Crystal & Space group & System & Functional & Remark & Result \\
\hline
ZnSrOSe & P6$_3$mc, #186 & mobile holes (h⁺) & r²SCAN + spin-orbit coupling & - & maximum S²σ/τ at 300 K for abs(S) ≥ 100 μV/K 4.4 ×10¹⁰ W/(m K² s) \\
Cs$_3$As$_5$O$_9$ & P31m, #157 & n-type carriers & r²SCAN + spin-orbit coupling & - & max. power factor/τ (T = 300 K) 3.8 ×10¹⁰ W/(m K² s); max. power factor/τ (T = 600 K) 10 ×10¹⁰ W/(m K² s); max. power factor/τ (T = 900 K) 16 ×10¹⁰ W/(m K² s) \\
HoBi2O4Br & P4/mmm & holes & r²SCAN + spin-orbit coupling & - & maximum S²σ/τ at 300 K for abs(S) ≥ 100 μV/K 13 ×10¹⁰ W/(m K² s) \\
NaTi$_2$P$_3$O$_{12}$ & R$\bar{3}$c, #167 & n-type carriers & r²SCAN + spin-orbit coupling & The electrons are so heavy that they may hop rather than move in bands, which the calculation assumes & max. power factor/τ (T = 300 K) 3.8 ×10¹⁰ W/(m K² s); max. power factor/τ (T = 600 K) 6.0 ×10¹⁰ W/(m K² s); max. power factor/τ (T = 900 K) 6.7 ×10¹⁰ W/(m K² s) \\